Calculated properties

compound, space group, case, functional, result
tetragonal MnGa3, P4_2/mnm, -, GGA-PBEsol, heat of formation -0.19 eV atom⁻¹
rhombohedral Pd8AuSn6, R-3, -, r²SCAN, DOS within ~0.4 eV of EF 0.373 states/eV per atom
monoclinic CsRbLiSb, P2_1/m, -, revTPSS, calculated E_gap 1.07 eV
tetragonal Sc2Rh5ZnB2, P4/mbm, -, GGA-PBEsol, DOS within ~0.4 eV of EF 0.368 states/eV per atom
hexagonal CaCo5, P6/mmm, "substitutional La on the Ca site (La_Ca), 1 of 6 replaced", SevenNet-l3i5 (machine-learned potential), substitutional energy -0.58 eV
Hf6C3N2O, C2/m, -, GGA-PBEsol, calculated E_gap 0.00 eV
hexagonal Ta6Ga5, P6_3/mmc, "substitutional Cd on the Ga site (Cd_Ga) (next to 8 Ta), 1 of 20 replaced", GGA-PBEsol, DOS within ~0.4 eV of EF 0.468 states/eV per atom
hexagonal Ag3Cu, P6_3/mmc, -, SG4, V/N 15.4 A^3/atom